Computed values

1. TlBiTe2 (R-3m), on the r2SCAN+rVV10 structure: HISS theoretical min. direct gap 0.75 eV